First-principles data

According to PBEsol, a neutral C-on-Si antisite in Ti5Si3C (P6_3/mcm) (periodic cell with 36 atoms) has a D(E) averaged from about 0.4 eV below to about 0.4 eV above EF of 0.550 states/eV per atom.

At the PBE level, MnNiSeTe (P3m1) (remark: doubtful) shows a D(E) averaged from about 0.4 eV below to about 0.4 eV above EF of 0.543 states/eV per atom, a spin polarization P close to the Fermi level of 19.59 % and a highest spin moment of any atom of 3.688 μB.

At the PBE level, ZrMo2 Laves phase shows a D(E) averaged from about 0.4 eV below to about 0.4 eV above EF of 0.619 states/eV per atom.

According to PBE, the neutral Mn vacancy in L12 MnNi3 (periodic cell with 32 atoms) has a D(E) averaged from about 0.4 eV below to about 0.4 eV above EF of 1.154 states/eV per atom, a spin polarization P close to the Fermi level of -6.29 %, a net μ_spin per cell of 35.19 μB and a highest spin moment of any atom of 3.301 μB.

According to LAK, a neutral Hf vacancy in Hf4Co7Ge6 (Im-3m) (34-atom cell) has a D(E) averaged from about 0.4 eV below to about 0.4 eV above EF of 0.381 states/eV per atom.

At the LDA level, P substituting for S (site 2 of 2) in Hf2SSeTe2 (Cm) (1 in 4) shows a D(E) averaged from about 0.4 eV below to about 0.4 eV above EF of 0.237 states/eV per atom.

According to PBEsol, O at the N position (site 2 of 6) in TaWN2 (Pmm2) (doped with 16.7% oxygen) has a D(E) averaged from about 0.4 eV below to about 0.4 eV above EF of 0.451 states/eV per atom.

At the PW91 level, a (11-20)-oriented surface of SrPtAs (P6_3/mmc) (6.4-Å-thick slab) shows a D(E) averaged from about 0.4 eV below to about 0.4 eV above EF of 0.878 states/eV per atom.

At the PBE level, hexagonal rhenium diboride shows a D(E) averaged from about 0.4 eV below to about 0.4 eV above EF of 0.226 states/eV per atom.

At the PBEsol level, the neutral Se vacancy in silver tin diselenide (AgSnSe2) (R-3m) (periodic cell with 28 atoms) shows a D(E) averaged from about 0.4 eV below to about 0.4 eV above EF of 0.320 states/eV per atom.

According to PBEsol, Sc3Ta3AlGaN2 (Amm2) has a D(E) averaged from about 0.4 eV below to about 0.4 eV above EF of 0.529 states/eV per atom and an excess enthalpy over a mechanical mixture of Amm2 Sc3Ta3Al2N2 and Amm2 Sc3Ta3Ga2N2 of 15.06 meV/atom.

According to PBEsol, neutral O in an interstitial position in rock-salt vanadium carbide (periodic cell with 32 atoms) has a D(E) averaged from about 0.4 eV below to about 0.4 eV above EF of 0.465 states/eV per atom.

According to PBE, the neutral Ta vacancy in ordered Ta0.5Nb0.5C (P-6m2) (periodic cell with 36 atoms) has a D(E) averaged from about 0.4 eV below to about 0.4 eV above EF of 0.599 states/eV per atom.

At the revTPSS level, Cd at the Ca position in CaNiH3 (R-3m) (1 in every 7 substituted) shows a D(E) averaged from about 0.4 eV below to about 0.4 eV above EF of 0.169 states/eV per atom.

According to WC, neutral O in an interstitial position in CV2 (P-3m1) (periodic cell with 27 atoms) has a D(E) averaged from about 0.4 eV below to about 0.4 eV above EF of 0.532 states/eV per atom.

At the LDA level, a neutral Si-on-Ru antisite in LaRu2Si2 (I4/mmm) (periodic cell with 25 atoms) shows a D(E) averaged from about 0.4 eV below to about 0.4 eV above EF of 0.580 states/eV per atom.